DFT results

Crystal & System & Theory & Wiberg bond index (WBI) for the Sn-O bond to the departing group & IAO partial charge of the central Sn [e] & IAO atomic charge on the departing O atom [e] & Sn–F Wiberg index for the newly created bond \\
\hline
intermediate in the aqueous cleavage of the Sn-O bond of Sn(CH3)2(OH)-OSn(OH)2CH3 (a cluster model of a tin-oxo resist) by HF with H3O⁺ & 3 further explicit waters, etchant at 1 mol/L, its parts already together, a path on which the metal first binds the new group; at this point: with the bond whole and a new group other than water on the metal & ωB97M-V/SMD//B3LYP-D4 & 0.47 & 1.78 & -0.85 & 0.38 \\
the first intermediate in the aqueous cleavage of the Sn-O bond of Sn(CH3)2(OH)-OSn(OH)2CH3 (a cluster model of a tin-oxo resist) by HF2⁻ & 3 further explicit waters, etchant at 1 mol/L, a path on which the metal first binds the new group; at this point: with the bond whole and a new group other than water on the metal & ωB97M-V/SMD//B3LYP-D4 & 0.66 & 1.76 & -1.02 & 0.37 \\